HSE12s gives Mo3B4 in Immm a cell volume per atom of 9 Å^3/atom.
DFT (PBEsol) gives Al1 B1 N2 in P3m1 (6 GPa) a calculated energy gap of 4.0 eV.
r2SCAN meta-GGA predicts that Pb₅Si₃ (lead silicide) in Cm has a volumetric mass density of 7.106 g/cc, a mean nearest-neighbour distance of 2.722 Å, a length of lattice vector a of 15.07 Å, a length of lattice vector b of 4.461 Å, a unit cell dimension c of 7.896 Å and a β (conventional cell) of 99.43 degrees.
DFT (PBEsol) predicts that AgSeO4 in P-1 has a formation energy per atom of -0.4 eV atom⁻¹.
HSE06 hybrid DFT gives Sr₂PdAgN (strontium palladium silver nitride) in P4/mmm a lowest zone-center optical phonon frequency (negative if imaginary) of 35.22 cm-1.
HSE06 hybrid DFT predicts that Li4Zn4As3P in Cm has a cell volume per atom of 16 Å^3/atom.
DFT (PBEsol) gives the Hf-Mo-Cu compound Hf₂MoCu in Fm3̄m (in the unit cell of Hf₂MoPd) a density of electronic states g(E) within roughly 0.2 eV on either side of the Fermi level of 0.713 states/eV per atom and a mean carrier speed at the Fermi energy of 4.051 10⁵ m/s.
DFT (PBEsol) predicts that trigonal BaSi₂ in P3̄m1 has a lowest zone-center optical phonon frequency (negative if imaginary) of 144.3 cm-1, an e-ph resistivity at 300 K (I ∥ ab) of 22.77 micro-ohm cm, a phonon-limited electrical resistivity ρc at 300 K of 41.90 micro-ohm cm, a dimensionless electron–phonon coupling λel-ph of 0.423 and a conduction-electron mean free path at 300 K of 7.771 nm.